{"compound": "C3 N1 Th4", "space_group": "Pm-3m, cubic", "method": "r²SCAN", "volume per atom [Å^3/atom]": 19}
{"compound": "Au1 Rb1 S1", "space_group": "Cmcm, orthorhombic", "system": "gap: HSE06, wavelength: 589, thickness: 500", "method": "r2SCAN with independent particles and HSE06's gap", "high-frequency dielectric constant ε_∞ in the independent-particle approximation": 4.60}
{"compound": "F11 Sm1 Zr2", "space_group": "Ibam, orthorhombic", "method": "r²SCAN", "volumetric mass density [g/cm^3]": 4.29, "energy relative to competing phases [meV atom⁻¹]": 10}
{"compound": "Pd3 Se1", "space_group": "I-42m, tetragonal", "method": "r2SCAN+rVV10", "magnetic moment per atom [Bohr magnetons per atom]": 0.0}